Calculated properties

BaZn₂Sb₂ (Pnma), neutral V_Zn, site 4c at 0.1 0.25 0.45, Zn-rich / r2SCAN+rVV10 / formation energy of the unrelaxed defect: 0.71 eV
antifluorite Rb₂O (110) (Fm-3m), terminated by Rb₂O over Rb₂O / r2SCAN+rVV10 / surface energy per unit area: 0.39 J/m^2
NaCl-type YTe (111), terminated by half a layer of Y over Te / r2SCAN+rVV10 / change in distance of the outermost Y atoms from the slab midplane on relaxation: -0.47 Å
Ag2GeO3 (P212121), C on O's site, site 4a at 0.19 0.64 0.71 / r2SCAN with HSE06 band edges / (+2/+1) double donor level above the valence band: 0.41 eV / (+2/+1) double donor level below the conduction band: 0.90 eV / (+1/0) donor level above the valence band: 0.71 eV / (+1/0) donor level below the conduction band: 0.60 eV
chalcopyrite ZnSnN₂, neutral V_Zn, Zn-rich / r2SCAN / energy of formation: 5.28 eV
Ag2ZnAlF7 (Imma), (001) surface, ending in F over 2 F and, on the other side, ending in 4 F over Ag2Al2 / r2SCAN / mean surface energy γ: 0.67 J/m^2 / E_SS − E_V (filled surface states): 1.34 eV / average isotropic surface stress (positive = tensile): 0.6 N/m
NdCuS₂ (P2₁/c), Ndᵢ, in the growth that favours it most / r2SCAN with HSE06 band edges (remark: further charges may be stable) / formation energy with the Fermi level at midgap: 4.24 eV
Sr6CaZr(BO3)6 (R-3), La on Ca's site, in the growth that favours it most / r2SCAN with HSE06 band edges (remark: further charges may be stable) / formation energy (charge +1, Fermi level at VBM): -3.46 eV / formation energy (charge 0, Fermi level at VBM): 1.02 eV
Ag2MnCr2Se6 (C2/m), (001) surface, ending in half a plane of Ag over 3 Se / r2SCAN / change in distance of the outermost Ag atoms from the slab midplane on relaxation: -0.46 Å
zinc-blende ZnS (F-43m), (V_Zn–Ag_Zn) defect complex / HSE06 (remark: the host may rearrange around Ag_Zn–v_Zn(0); Ag_Zn–v_Zn can rearrange into a lower defect) / pairing energy (Ag_Zn[0] + V_Zn[0] → (Ag_Zn-V_Zn)[0], positive means attraction): 0.58 eV
Cs₂UO₄ (I4/mmm), Oᵢ migration, path: the easiest that leads in all three directions / r2SCAN on a learned potential's paths / migration energy for three-dimensional diffusion: 2.38 eV
monoclinic ZrO2 (P21/c), N on O's site next to Ta on Zr's site / PBE0 (remark: N_O–Ta_Zr(+6) may not be converged) / (+6/+5) transition level above the valence band: 0.83 eV